Simulation summary

otherwise H-passivated Si(001)-2×1 surface with non-rebonded SB steps, reaction AsH2* + H* → AsH* + H2(g) (elimination from an adsorbed fragment; the group's H leaves with the other site's H, and its As atom bonds to that site) at two neighbouring atoms of a step's edge (Si-AsH2 and Si-H), lateral cell area of 4.73 nm² by r2SCAN+rVV10 (remark: not checked against measurements) → E_a from the start of the path 1.99 eV, reverse barrier from the adsorbed products 1.09 eV
native cobalt oxide, modelled as wurtzite CoO(0001) with 5.7 bridging OH/nm², reaction Ru(tmm)(CO)3 → Ru(tmm)(CO)2* + CO (Ru(tmm)(CO)3 = tricarbonyl(trimethylenemethane)ruthenium), slab cell with a surface area of 1.40 nm² by rev-vdW-DF2//r2SCAN+rVV10 (remark: r2SCAN+rVV10 missed its lab check on barriers; a lower path may exist; this method nearly closes the oxide's gap) → activation barrier from the adsorbed state 1.34 eV, transition-state energy referenced to the reactants at infinite separation 0.91 eV
hydroxylated monoclinic ZrO2(-111), with 4.5 bridging OH per nm², reaction O-H* + Hf(MeCp)2Me(OMe) → O-Hf(MeCp)2(OMe)* + CH4 (Hf(MeCp)2Me(OMe) = methoxo(methyl)bis(methylcyclopentadienyl)hafnium), 1.33 nm² cell by rev-vdW-DF2//r2SCAN+rVV10 (remark: r2SCAN+rVV10 missed its lab check on barriers; includes a rearrangement of the surface; other bonds change too) → activation barrier from the adsorbed state 0.61 eV
Si0.5Ge0.5(100)-(2×1), with one H on each dimer atom, reaction Ge-H* + Ge2H6 → Ge-GeH2(GeH3)* + H2, 1.22 nm² cell by HSE06-D3(BJ)//r2SCAN+rVV10 (remark: r2SCAN+rVV10 missed its lab check on barriers; a lower path may exist; one random arrangement of the alloy) → activation barrier from the adsorbed state 1.94 eV, transition-state energy referenced to the reactants at infinite separation 1.38 eV
Si-H-terminated α-cristobalite SiO2(101) (4.9 groups/nm²), reaction MoOCl4 → MoOCl4* (with its Mo=O added across a bond of the surface's Si, which opens), slab cell with a surface area of 1.63 nm² by HSE06-D3(BJ)//r2SCAN+rVV10 (remark: r2SCAN+rVV10 missed its lab check on barriers) → activation barrier from the adsorbed state 1.78 eV, transition-state energy referenced to the reactants at infinite separation 1.08 eV
otherwise H-covered 4H-SiC(11-20), reaction PH3(g) → PH2* + H* (dissociative adsorption; PH2 goes to the Si atom and H to the C atom) at two bonded surface atoms (bare Si and bare C), 1.07 nm² cell by ωB97M-V//r2SCAN+rVV10 (remark: r2SCAN+rVV10 missed its lab check on barriers) → activation energy from the adsorbed state 0.73 eV, apparent barrier referenced to separated reactants -0.13 eV, activation energy of the reverse reaction 2.98 eV
clean ruthenium (0001) surface, reaction SiMe2(C2H4CF3)(NMe2) → C7H15F3NSi* + H* (by C-H scission; SiMe2(C2H4CF3)(NMe2) = (dimethylamino)dimethyl(3,3,3-trifluoropropyl)silane), slab cell with a surface area of 1.01 nm² by r2SCAN+rVV10 (remark: this method missed its lab check on barriers; crowded by its periodic images) → activation barrier from the adsorbed state 0.31 eV, transition-state energy referenced to the reactants at infinite separation -1.33 eV
clean (110) surface of molybdenum, etch step NF3(g) → F (on 3 Mo) + NF2 (on 1 Mo) (NF3 breaking its N-F bond), A = 1.12 nm² per surface cell by RPBE//r2SCAN+rVV10 (remark: not checked against measurements) → activation energy from the adsorbed state -0.01 eV, energy of the TS referenced to the separated reactants 0.18 eV, activation energy of the reverse reaction 3.53 eV, maximum energy climb along the reaction path, from any state to a later one 0.19 eV
α-AlF3(01-12) at its sixfold-coordinated site, ligand transfer F* + HCl → Cl* + HF, which hands Cl to a top Al atom (originally bonded to 6 F), A = 1.92 nm² per surface cell by HSE06-D3(BJ)//r2SCAN+rVV10 (remark: r2SCAN+rVV10 missed its lab check on barriers; a higher saddle may lie on the way; a lower path may exist; the barrier may be largely the molecule's release from another site; the saddle may be that of another motion) → activation energy from the adsorbed state 1.39 eV, energy of the TS referenced to the separated reactants 0.40 eV, reverse barrier from the adsorbed products 1.45 eV, effective activation energy E_a,eff (largest uphill climb from any state to a later one, desorption included) 1.39 eV
TiN(111) capped by 1 ML O in the next-layer N positions, with one in three O bearing H, reaction butanal → C4H7O* + H* (by C-H scission), slab cell with a surface area of 0.93 nm² by optB88-vdW//r2SCAN+rVV10 (remark: r2SCAN+rVV10 missed its lab check on barriers; a lower path may exist) → activation barrier from the adsorbed state 3.44 eV, transition-state energy referenced to the reactants at infinite separation 2.59 eV
amorphous WO3 with 4.1 OH per nm² (a model of tungsten's native oxide), reaction O-H* + HfCp2Me2 → O-Hf(C5H5)Me2* + CpH (HfCp2Me2 = bis(cyclopentadienyl)dimethylhafnium), 1.46 nm² cell by HSE06-D3(BJ)//r2SCAN+rVV10 (remark: r2SCAN+rVV10 missed its lab check on barriers; a higher saddle may lie on the way; an unconfirmed saddle; one patch of a glass that a learned potential made) → activation barrier from the adsorbed state 1.03 eV, transition-state energy referenced to the reactants at infinite separation 0.17 eV
amorphous Si3N4 with 4.3 NH2 and 4.3 NH per nm², reaction N-H* + Hf(OiPr)4 → N-Hf(OiPr)3* + iPrOH (Hf(OiPr)4 = tetraisopropoxohafnium) at a full inhibitor layer of acetic acid (bound by AcOH + NH2* → C2H3O2* + NH3; 4.3 per nm²), 1.16 nm² cell by HSE06-D3(BJ)//r2SCAN+rVV10 (remark: not checked against measurements; crowded by its periodic images; its edge-sharing tetrahedra may be unusually reactive; one patch of a glass that a learned potential made; the slab has a lower form) → activation barrier from the adsorbed state 1.77 eV